Simulation summary

Compound, Space group, Method, Elastic Debye temperature [K]
NbAlPbSrO6, F-43m, SevenNet-l3i5 (machine-learned potential), 507.2
ordered Zr0.5Ti0.5PtSi, P-4m2, DFT (LDA), 359.2